Computed values

Compound; Symmetry; Case; Theory; Result
TaRuCo2; P4/mmm; +1.5% shear strain between [001] and [110]; DFT (PBE); "mean distance to the nearest neighbour 2.623 Å; shortest distance from Co to its first shell of neighbours 2.623 Å; longest distance from Co to its first shell of neighbours 2.651 Å"
ScInAl2N4; P3m1; -3% biaxial strain in (10-10), no Poisson relaxation; DFT (PBEsol); "mean distance to the nearest neighbour 1.927 Å; shortest distance from In to its first shell of neighbours 2.053 Å; longest distance from In to its first shell of neighbours 2.155 Å"
TiMoAl4; Amm2; +2% biaxial strain in (010), no Poisson relaxation; DFT (PBEsol); "mean distance to the nearest neighbour 2.688 Å; shortest distance from Al to its first shell of neighbours 2.668 Å; longest distance from Al to its first shell of neighbours 2.937 Å"
HfSnS4; -; sheet, on the lattice of TiSnS4; DFT (PBE); "mean distance to the nearest neighbour 2.542 Å; height between the outermost atoms 3.010 Å; mean distance from the Hf site to its 6 nearest neighbours 2.553 Å"
MgAl2SiO6; P-3m1; +3% biaxial strain in the (0001) plane, other dimensions held; PBE+D3(BJ); "mean distance to the nearest neighbour 1.826 Å; shortest distance from Al to its first shell of neighbours 1.700 Å; longest distance from Al to its first shell of neighbours 1.826 Å"
AlSbTe3; -; two-dimensional (2D) nanosheet; DFT (PBEsol); "mean distance to the nearest neighbour 2.860 Å; height between the outermost atoms 6.953 Å; lattice constant a 4.095 Å; mean distance from the Al site to its 6 nearest neighbours 2.841 Å"
ScNbN2Br2; P-6m2; on the lattice of ScNbN2I2; DFT (PBEsol); "mean distance to the nearest neighbour 2.201 Å; mean distance from the Br site to its 3 nearest neighbours 2.688 Å"
sigma-Ta2Al; P42/mnm; +1% uniaxial strain along [110], other dimensions held; DFT (PBEsol); "mean distance to the nearest neighbour 2.650 Å; shortest distance from Ta to its first shell of neighbours 2.563 Å; longest distance from Ta to its first shell of neighbours 3.309 Å"
Si2COS; Cc; ε = -2.4% along [010], all other strain components zero; DFT (PBEsol); "mean distance to the nearest neighbour 1.782 Å; shortest distance from O to its first shell of neighbours 1.641 Å; longest distance from O to its first shell of neighbours 1.663 Å"
GaAlO3; Cm; ε = +4.5% along [100], all other strain components zero; DFT (PBE); "mean distance to the nearest neighbour 1.862 Å; shortest distance from Al to its first shell of neighbours 1.802 Å; longest distance from Al to its first shell of neighbours 2.078 Å"
Ti2Ta2NbCo5; P4/mmm; +3% biaxial strain in (110), no Poisson relaxation; DFT (PBEsol); "mean distance to the nearest neighbour 2.591 Å; shortest distance from Co to its first shell of neighbours 2.509 Å"
rock-salt NaBr; Fm-3m; +1.5% biaxial strain in (111), no Poisson relaxation; DFT (PBE); "mean distance to the nearest neighbour 3.041 Å; shortest distance from Na to its first shell of neighbours 3.041 Å; longest distance from Na to its first shell of neighbours 3.041 Å"